NiIr5 (space group P-6m2) was studied in PBEsol+DMFT, where its calculated band gap E_g equals 0.00 eV. Within MACE-MPA-0 (machine-learned potential), Co2Al3 (space group P-3m1, no. 164) is found to have an enthalpy of formation of -0.46 eV per atom.